At the r²SCAN+rVV10 level, an inhibitor layer of butylphosphonic acid (bound by BuPO3H2 → PC4H10O3* + ½ H2) on bare Pt(111) (1.67 nm² cell) (remark: this method missed its lab check on layers' densities and losses; this form may be reached only by further steps) shows a differential adsorption reaction energy per molecule, 0 → 0.6 molecules/nm² (negative = exothermic) of -1.19 eV. According to RPBE//r²SCAN+rVV10, an inhibitor layer of pinacolborane (bound by HBpin → BC6H12O2* + ½ H2) on clean Mo(110) (simulation cell cross-section 1.54 nm²) (remark: r2SCAN+rVV10 missed its lab check on layers' densities and losses) has a differential adsorption reaction energy per molecule, 0 → 0.7 molecules/nm² (negative = exothermic) of 0.01 eV. At the optB88-vdW//r²SCAN+rVV10 level, an inhibitor layer of butanethiol (bound by BuSH → C4H9S* + ½ H2) on Ru(0001)-(2×2)-O (0.25 ML, hcp sites) (simulation cell cross-section 1.76 nm²) (remark: r2SCAN+rVV10 missed its lab check on layers' densities and losses) shows a differential adsorption reaction energy per molecule, 0 → 0.6 molecules/nm² (negative = exothermic) of -1.94 eV. According to optB88-vdW//r²SCAN+rVV10, an inhibitor layer of CF3C2H4SH (bound by CF3C2H4SH → C3H4SF3* + ½ H2) on clean Cu(111) (simulation cell cross-section 1.48 nm²) (remark: r2SCAN+rVV10 missed its lab check on layers' densities and losses) has a differential adsorption reaction energy per molecule, 0 → 0.7 molecules/nm² (negative = exothermic) of -1.13 eV. At the rev-vdW-DF2//r²SCAN+rVV10 level, an inhibitor layer of butanethiol (bound by BuSH → C4H9S* + H*, opening a bond of the surface) on Si0.5Ge0.5(100) terminated with OH on the Si atom and H on the Ge atom of every dimer, on alternate sides of the row (simulation cell cross-section 1.22 nm²) (remark: r2SCAN+rVV10 missed its lab check on layers' densities and losses; this layer may not form) shows a differential adsorption reaction energy per molecule, 0 → 0.8 molecules/nm² (negative = exothermic) of -0.81 eV. According to RPBE//r²SCAN+rVV10, an inhibitor layer of pyridine (bound by pyridine → C5H4N* + ½ H2) on distorted cubic TaN(100), bare (simulation cell cross-section 1.54 nm²) (remark: r2SCAN+rVV10 missed its lab check on layers' densities and losses; its electronic state is in doubt; r2SCAN+rVV10's magnetism here may be an artefact) has a differential adsorption reaction energy per molecule, 0 → 0.6 molecules/nm² (negative = exothermic) of -0.92 eV. At the RPBE//r²SCAN+rVV10 level, an inhibitor layer of (dimethylamino)trimethylsilane (bound by SiMe3(NMe2) → SiC5H14N* + ½ H2) on bare tetragonal W2N(001), of the β-Mo2N type (1.46 nm² cell) (remark: r2SCAN+rVV10 missed its lab check on layers' densities and losses; its electronic state is in doubt; the slab has a lower form) shows a differential adsorption reaction energy per molecule, 0 → 0.7 molecules/nm² (negative = exothermic) of 0.21 eV. According to rev-vdW-DF2//r²SCAN+rVV10, an inhibitor layer of butanethiol (bound by BuSH + OH* → C4H9S* + H2O) on GaN(0001) surface terminated by OH on three quarters of the top Ga and by H2O on the remaining quarter (simulation cell cross-section 1.05 nm²) (remark: r2SCAN+rVV10 missed its lab check on layers' densities and losses; the slab has a lower form; this layer may not form) has a differential adsorption reaction energy per molecule, 0 → 1 molecules/nm² (negative = exothermic) of -0.26 eV. At the optB88-vdW//r²SCAN+rVV10 level, an inhibitor layer of pyridine (bound by pyridine → pyridine*) on disordered RuO2 layer on Ru(0001), with 3.8 OH per nm² (a model of ruthenium's native oxide) (1.57 nm² cell) (remark: r2SCAN+rVV10 missed its lab check on layers' densities and losses; its electronic state is in doubt; one patch of a glass that a learned potential made) shows a differential adsorption reaction energy per molecule, 0 → 0.6 molecules/nm² (negative = exothermic) of -1.62 eV. According to rev-vdW-DF2//r²SCAN+rVV10, an inhibitor layer of butylsilane (bound by SiH3(nBu) + H* → SiC4H11* + H2) on non-crystalline HfO2 with 6.7 surface OH groups per square nanometer (simulation cell cross-section 1.19 nm²) (remark: r2SCAN+rVV10 missed its lab check on layers' densities and losses; one patch of a glass that a learned potential made; this layer may not form) has a differential adsorption reaction energy per molecule, 0 → 0.8 molecules/nm² (negative = exothermic) of -1.43 eV. At the rev-vdW-DF2//r²SCAN+rVV10 level, an inhibitor layer of tris(dimethylamino)(methyl)silane (bound by SiMe(NMe2)3 → SiC7H20N3* + ½ H2) on clean TiN(100) (simulation cell cross-section 1.78 nm²) (remark: r2SCAN+rVV10 missed its lab check on layers' densities and losses; its electronic state is in doubt; this layer may not form) shows a differential adsorption reaction energy per molecule, 0 → 0.6 molecules/nm² (negative = exothermic) of -0.54 eV.